First-principles data

Crystal & Symmetry & Case & Functional & Remark & Result \\
\hline
tetragonal MgAl2Se4 (magnesium aluminum selenide) & No. 82 & - & v2-sregTM & doubtful & hole eff. mass (directional harmonic avg.) 1.358 mₑ \\
monoclinic ordered Ba0.5Sr0.5Pb2 & No. 10 & 1/1 SL & hybrid DFT (HSE06) & - & E_form -0.50 eV atom⁻¹ \\
monoclinic Cs2LaScCd2S6 & No. 12 & 1/1 SL & TPSS & doubtful & CBM effective mass 1.27 mₑ \\
orthorhombic Zr-Rh compound ZrRh & No. 65 & - & MACE-MPA-0 (machine-learned potential) & - & E_form -0.76 eV atom⁻¹ \\
monoclinic BaC2 (barium carbide) & No. 12 & - & PET-OMat-S+D3(BJ) (machine-learned potential) & - & average volume per atom 23.2 Å³ per atom \\
Ru2Ni4Al2C & P4/mmm & - & PET-OMat-S (machine-learned potential) & - & isotropic shear modulus μ (Hill approximation) 84.93 GPa; Hill-averaged Young's modulus 221.8 GPa; elastic stiffness constant C11 326.6 GPa; elastic stiffness constant C12 105.8 GPa; elastic stiffness constant C13 155.2 GPa; elastic stiffness constant C33 235.4 GPa \\
orthorhombic Ti2ZnN (titanium zinc nitride) & No. 63 & - & SG4 & - & electronic DOS in a window of about ±0.4 eV centered on the Fermi energy 0.549 states/eV per atom \\
orthorhombic MnNiSeS & No. 25 & 1/1 SL & optPBE-vdW & - & electronic DOS in a window of about ±0.4 eV centered on the Fermi energy 0.763 states/eV per atom \\
BaLaCuSe3 & P21/m & - & PET-MAD-S 1.6 (machine-learned potential) & - & isotropic shear modulus μ (Hill approximation) 22.57 GPa; Hill-averaged Young's modulus 57.58 GPa; ω_max(Γ) of the simulation cell 187.4 1/cm; Poisson's ratio (Hill) 0.275; isotropic aggregate VP 3.662 km s⁻¹; polycrystalline transverse sound velocity 2.039 km s⁻¹ \\
orthorhombic Cr-Ir compound CrIr & No. 51 & - & DFT (PBEsol) & - & E_form -0.24 eV atom⁻¹ \\
monoclinic Rh-Pt-Ag compound RhPtAg & No. 10 & 1/1 SL & DFT (r2SCAN) & - & average distance between Pt and its 12 nearest neighbours 2.773 Å; average distance between Rh and its 12 nearest neighbours 2.779 Å \\
β-cristobalite-type GeO2 & No. 122 & - & hybrid DFT (HSE06) & doubtful: two programs disagree under PBEsol & hole eff. mass (directional harmonic avg.) 2.749 mₑ \\
Ni2SnTe2 (nickel tin telluride) & - & two-dimensional (2D) nanosheet & r2SCAN+D3(BJ) & - & work function φ 5.08 eV \\
orthorhombic Co-Cu compound CoCu2 & No. 63 & - & hybrid DFT (HSE06) & - & calculated band gap 0.00 eV \\
Ga2AlInPAs3 & Pm & 1 + 1 superlattice & MACE-MPA-0 (machine-learned potential) & - & average volume per atom 24.2 Å³ per atom \\
tetragonal Ba-Ca-Mg compound BaCa2Mg & No. 99 & - & DFT (r2SCAN) & - & elastic stiffness constant C33 17.54 GPa; elastic stiffness constant C44 13.41 GPa; Poisson's ratio (Hill) 0.316; isotropic aggregate VP 3.305 km s⁻¹; polycrystalline transverse sound velocity 1.715 km s⁻¹; Debye temperature from elastic wave velocities 163.6 K \\
orthorhombic Co-Ni-Pt compound CoNiPt2 & No. 47 & 4/4 SL & DFT (PBEsol) & - & E_form -0.09 eV atom⁻¹ \\
NbW2Al & P4/mmm & - & rev-vdW-DF2 & - & electronic DOS in a window of about ±0.4 eV centered on the Fermi energy 0.754 states/eV per atom \\
orthorhombic CoSi (cobalt silicide) & No. 62 & - & SOGGA & - & electronic DOS in a window of about ±0.4 eV centered on the Fermi energy 0.547 states/eV per atom \\
tetragonal Cr-Fe-Ni compound CrFeNi8 & No. 83 & 1/1 SL & MEAM (force field) & - & average volume per atom 11.1 Å³ per atom \\
tetragonal MgRu2CoC (magnesium ruthenium cobalt carbide) & No. 123 & - & DFT (LDA) & - & electronic DOS in a window of about ±0.4 eV centered on the Fermi energy 1.006 states/eV per atom \\
monoclinic Cs2AuCuTeSe & No. 8 & 1/1 SL & hybrid DFT (HSE06) & - & CBM effective mass 0.39 mₑ \\
LaGaTeSe & Pm & 2 + 2 superlattice & MACE-MPA-0 (machine-learned potential) & - & bulk modulus B0 46 GPa \\
orthorhombic SrIrO3 (strontium iridium oxide) & No. 63 & - & DFT (PBEsol) & doubtful & E_form -1.73 eV atom⁻¹ \\
orthorhombic Ti-Ru-Al compound TiRu3Al2 & No. 65 & - & DFT (PBEsol) & - & E_form -0.69 eV atom⁻¹ \\
tetragonal Sc-Ni-Zn-Au compound Sc2Ni8ZnAu & No. 115 & 1/1 SL & SevenNet-0 (machine-learned potential) & - & E_form -0.40 eV atom⁻¹ \\
SnAsSe3 & - & sheet & DFT (LDA) & doubtful: it includes the strain energy of another functional's geometry & E_form -0.18 eV atom⁻¹ \\
AlGaSSe2 & Imm2 & 1 + 1 superlattice & PET-OMat-S (machine-learned potential) & - & Debye temperature from elastic wave velocities 258.6 K \\
BaSrCd2Bi2H2 & P4mm & 1 + 1 superlattice & DFT (PBEsol) & - & optical reflectivity at a wavelength of 589 nm 47.39 %; RI at 589 nm 4.628; RI at 193 nm 0.814; optical constant k at λ = 193 nm 1.655 \\
CaRhSiN & P4/nmm & - & PBEsol+DMFT & - & long-time d-shell moment in the paramagnet (maximum over sites) 0.027 μ_B; max. d-shell μ_inst 1.061 μ_B; effective mass enhancement 1.034 \\
hexagonal LuCuSi (lutetium copper silicide) & No. 194 & - & DFT (r2SCAN) & - & E_form -0.69 eV atom⁻¹ \\
Y3PtZn2 & P4/mmm & - & WC & - & calculated band gap 0.00 eV \\